r2SCAN+U and HSE06 run on SrCrF5 (No. 15) finished: strongest infrared line = 568 cm-1, strongest infrared line's intensity = 686 km/mol, total infrared intensity = 2155 km/mol, highest polar longitudinal frequency = 692 cm-1
PBEsol+U run on pyrochlore Lu2V2O7 finished: strongest infrared line = 370 cm-1, strongest infrared line's intensity = 7182 km/mol, total infrared intensity = 18863 km/mol, highest polar longitudinal frequency = 683 cm-1